Computed values

Within PBEsol+DMFT, NiTi<sub>3</sub>S<sub>6</sub> (No. 148) (ε_[1-100] = +3%, uniaxial) is found to have a maximum PM-phase persistent d-shell moment of 0.315 μ_B, a maximum short-time (τ = 0) d-shell moment of 1.498 μ_B and a quasiparticle mass renormalisation of 1.470.